DFT results

Formula & Symmetry & System & Functional & Remark & Result \\
\hline
gaseous IF4 & - & name: iodine tetrafluoride & ωB97X-D3(BJ) & - & Hirshfeld partial charge on iodine 0.86 e; Hirshfeld net atomic charge on each fluorine -0.22 e; Hirshfeld N$_{α}$ − N$_{β}$ for the I atom 0.53; Hirshfeld N$_{α}$ − N$_{β}$ for each F atom 0.12 \\
a-InGaZnO (In:Ga:Zn = 1:4:1) & - & O atom (bonded to 2 Ga and 1 Zn; 2.91 Å from the defect) at an O vacancy holding one H (charge -1; as H on metal; the missing O was bonded to 1 In and 2 Ga; nearest metals Ga at 1.7 Å, In at 1.8 Å, Ga at 2.3 Å, Ga at 3.2 Å and Ga at 3.3 Å) & r2SCAN & not checked against measurements; a learned potential made the glass; metals trap two of the electrons, and in HSE06 such forms are almost never as stable as charge +1; without the cell's charged background, about 0.2 eV higher per unit of positive charge; with the core hole its sign may differ & initial-state chemical shift of the O 1s binding energy from its mean in the defect-free film 0.37 eV; initial-state contribution to the O 1s binding energy shift, referenced to the same atom with no defect present 0.14 eV \\
SrTiO$_{3}$ in the perovskite structure with 1 La and 1 Al substituting for Sr and Ti, respectively, per 4 f.u. & - & lowest arrangement found, (111) film at -2% biaxial strain, space group P1, pseudocubic axes a ≤ b ≤ c, single domain at 0 K and fixed strain & PBEsol & the same calculation in r2SCAN+rVV10 missed its lab check; for one orientation of the dopants; the cell is polar, so this may be a frozen ferroelectric's response; omits the quantum motion that keeps real SrTiO3 non-polar & Tr(ε$_{static}$)/3 76.6; static out-of-plane permittivity 81.4; zero-frequency relative permittivity along a 67.3; static permittivity ε$_{b}$ 113; static dielectric constant along c 49.5 \\
monoclinic HfO2 & P21/c & Si on Hf's site, charge -1, spin 1/2, about C1 symmetry, nucleus: O with 3 Hf at 2.05 to 2.15 Å, 2.74 Å from the atom with the most spin & r2SCAN on HSE06 geometries & - & e²qQ/h for ¹⁷O -0.94 MHz; ∫(ρ↑ − ρ↓) dV over the atom's Voronoi cell 0.035 electrons \\
β-Si$_{3}$N$_{4}$(0001) surface bearing 6.0 NH$_{2}$ and 6.0 NH per nm², with 1.3 HCl per nm² adsorbed & - & 1.50 nm² cell & r2SCAN+rVV10 & - & N$_{broken}$ (back bonds, per cell) 0.0 \\
gaseous Ru(C2Me2)(CO)4 & - & name: (2-butyne)tetracarbonylruthenium & binary-encounter-Bethe (BEB) theory on Hartree-Fock orbitals with an ωB97M-V threshold & not checked against measurements; Hartree-Fock's electronic state may differ from DFT's & peak total electron-impact ionisation cross-section 24.3 Å²; electron energy at which the ionization cross section peaks 86 eV \\
a-InGaZnO (In:Ga:Zn = 5:1:6) & - & metal with a share of the trapped electrons at an O vacancy holding one H (charge -1; with two electrons trapped on metals) & r2SCAN ΔSCF & not checked against measurements; a learned potential made the glass; without the cell's charged background, about 0.2 eV higher per unit of positive charge; most sites may ionize in a larger cell; most sites are probably less stable than at charge +1 & Zn 2p XPS binding-energy shift from the element's average in the defect-free film (mean over 5 Zn-occupied sites) -0.25 eV; minimum Zn 2p core-level shift (CLS) across 5 Zn sites, referenced to the mean Zn binding energy in the defect-free film -0.50 eV; shift in Zn 2p core-electron binding energy (ΔCEBE) from the Zn average of the film without defects, maximum of 5 zinc sites 0.00 eV \\
zinc-blende InP & - & P vacancy, charge +3, no free-carrier scattering, 1e20 defects/cm³, 300 K, relaxation-time approximation & r2SCAN + T-matrix and Boltzmann transport & this method missed its lab check on dopants that give free carriers; the defect's scattering is probably a little low; a lower structure may have been missed; this charge state may not be the stable one & frequency at which the cumulative κ$_{L}$ reaches 50% of its total 0.79 THz; Λ$_{ph}$ at 50% cumulative κ$_{ph}$ 480 nm \\
TS for O penetration into the Ni/Si-terminated NiSi(111) surface & - & axes b < a < c, 1.3 O atoms/nm², between its most stable site on the surface and that up to 2.15 Å deep & rev-vdW-DF2 & the saddle leads to a state with a displaced host atom & maximal displacement magnitude among host atoms 1.98 Å; elastic energy of the host crystal 2.88 eV \\
reaction Ti(N(CH3)2)2(NH2)* + H* → Ti(N(CH3)2)(NH2)* + HN(CH3)2* on N/Ti-terminated TiN(100) & - & - & harmonic transition-state theory on optB88-vdW//rev-vdW-DF2 & the same calculation in rev-vdW-DF2 missed its lab check on barriers; the saddle is only one stage's, and another may be higher; DFT didn't follow the whole path & log₁₀(k$_{1}$/s⁻¹), forward step, per site with θ = 1 for each adsorbed reactant, T = 200 °C -2.8; log₁₀(k$_{1}$/s⁻¹), forward step, per site with θ = 1 for each adsorbed reactant, T = 300 °C 0.0; log₁₀(k$_{1}$/s⁻¹), forward step, per site with θ = 1 for each adsorbed reactant, T = 400 °C 1.9; common logarithm of the rate constant of the back reaction in s⁻¹ per site, at 300 °C and unit coverages 4.0 \\
c-Si & - & Mn interstitial paired with a B substitutional, charge +1, spin 5/2, about C3v symmetry, nucleus: B with 4 Si at 2.09 to 2.18 Å and 1 Mn at 2.21 Å, part of the defect, 2.21 Å from the atom with the most spin & HSE06 & - & e²qQ/h for ¹¹B -0.71 MHz; quadrupole asymmetry parameter 0.00; ∫(ρ↑ − ρ↓) dV over the atom's Voronoi cell 0.054 electrons; spin-up minus spin-down s occupation in the atom's PAW sphere -0.005 electrons; l = 1 component of the spin population in the atom's PAW sphere 0.017 electrons \\
reaction Al(CH3CH(CH2)CH3)2(CH2CHCH2)* → Al(CH3CH(CH2)CH3)(CH2CHCH2)* + CH3CH(CH2)CH3* on Al/Co-terminated CoAl(110) & - & - & RPBE//rev-vdW-DF2 & a bond is so stretched that an adsorbate may be little more than its pieces; the program warned about an electronic state & reaction barrier measured from the adsorbed reactant 0.47 eV \\
the reaction Al(CH3CH(CH2)CH3)(Cp)* → Al(CH3CH(CH2)CH3)* + (Cp)* on Al-terminated γ-TiAl(110) & - & - & RPBE//rev-vdW-DF2 & this method puts whole depositions too far uphill & reaction energy for separately adsorbed reactants and products -0.46 eV \\
gaseous Ba(iPr-fmd)2 & - & iPr-fmd: N,N'-diisopropylformamidinato & PBE0-D3(BJ) & - & shortest centre–ligand Ba–N bond length 2.590 Å; largest Ba-N separation between central Ba and a ligand N 2.674 Å; partial charge on the central Ba from IAO population analysis 1.81 e; central-atom Ba charge from Bader charge analysis 1.60 e \\
interstitial chlorine in low-density amorphous InGaZnO$_{4}$ (5.53 g/cm³) & - & at a site where it rests at charge -1 as a chloride ion, with Cl bonded to In at 2.55 Å, In at 2.71 Å, Fermi level at the conduction band minimum, against ½Cl2 & DD-PBE0 & a learned potential made the glass; not checked against measurements; one site in one model & defect formation energy, q = -1 -1.70 eV \\
amorphous SiO$_{2}$ with 4.1 OH/nm² & - & reaction O-H* + Hf(NMe2)4 → O-Hf(NMe2)3* + HNMe2 (Hf(NMe2)4 = tetrakis(dimethylamido)hafnium) at a full inhibitor layer of butyltrihydroxysilane (bound by Si(nBu)(OH)3 + H* → SiC4H11O2* + H2O; 2.8 per nm²), 1.45 nm² cell, gas at 10 Pa & transition-state theory on HSE06-D3(BJ)//r2SCAN+rVV10 & not checked against measurements; an unconfirmed saddle; one patch of a glass that a learned potential made; the slab has a lower form; with estimated vibrations & common logarithm of the forward reaction rate coefficient (per second, from the adsorbed state) at 250 °C 3.6 \\
the gas-phase reaction Si(CH3)3(N(CH3)2) + Si(OCH3)(OSiH3)3 → Si(CH3)3(OSi(OSiH3)3) + N(CH3)3 & - & second reactant: a molecular model of a methoxy group; surface modeled: silica & PW6B95-D3(BJ)//ωB97X-D3(BJ) & not checked against measurements & ΔH$_{rxn}$ at 298 K -115.7 kJ mol⁻¹ \\
WF$_{6}$ on the GaN(0001) surface with 3/4 ML NH$_{2}$ and 1/4 ML NH$_{3}$ on the top Ga atoms & - & coverage 0.95 per nm², intact & r2SCAN+rVV10 & the gap nearly closes, so it's sensitive to the cell and method; the slab has an unscreened polarization field & deformation energy of the surface 0.00 eV; ΔE$_{def}$ of the adsorbate 0.00 eV; adsorbate-slab interaction energy, excluding deformation energies -0.33 eV; E$_{ads}$,nl (nonlocal dispersion part of the adsorption energy) -0.21 eV \\
amorphous In-Ga-Zn oxide (In:Ga:Zn = 1:3:2) & - & O atom (bonded to 2 In and 1 Ga; 2.91 Å from the defect) at interstitial H (charge +1; as a hydroxyl; nearest metals Ga at 2.4 Å, In at 2.7 Å, In at 2.7 Å, Ga at 3.0 Å and Zn at 3.3 Å) & HSE06 on r2SCAN geometries & such values missed their lab check; a learned potential made the glass & ¹⁷O quadrupolar coupling constant C_Q 5.34 MHz \\
hexafluoroacetylacetone (enol) adsorbed on bare C54-TiSi2(001) & - & coverage 0.64 per nm², intact & rev-vdW-DF2 & the thin slab distorts; the surface is metastable, as it has a lower form & shortest bond length between an O atom of the adsorbate and an Ti atom of the surface 1.92 Å \\
cubic In$_{2}$O$_{3}$ & - & Te substituting for O, charge +2, atom: O with 1 Te at 1.97 Å and 3 In at 2.24 to 2.40 Å, 2.0 Å from the defect & r2SCAN & - & net Bader charge on O in the ground state -1.19 e; change in O Bader charge relative to the perfect crystal 0.10 e \\
5-layer stack of WS2 in AbA CaC BcB CbC BaB stacking & - & sites lettered from the bottom, anions in capitals & rev-vdW-DF2 & not checked against measurements & fixed lattice constant (a = a$_{monolayer}$) 3.170 Å; interlayer binding energy per unit area per interface 22.62 meV Å⁻²; change in electrostatic potential from the bottom vacuum to the top vacuum 61.1 mV; out-of-plane polarization P_2D (positive upward) 0.541 pC/m \\
Ru-doped Σ13 (510)[001] symmetric tilt grain boundary of bcc Mo & - & 1.32 solute atoms per nm² & RPBE & the same calculation in r2SCAN missed its lab check & impurity segregation energy at its preferred segregation site, relative to its preferred site in bulk molybdenum (negative if bound) -0.81 eV \\
Ag substituting for Ru at the Σ5 (310)[001] symmetric tilt grain boundary in CsCl-type RuAl & - & substituting for Ru 1.7 Å from the boundary plane, one solute atom per 0.84 nm² & r2SCAN & not checked against measurements & energy change on moving the solute from a substitutional site in bulk RuAl to the segregation site 0.88 eV \\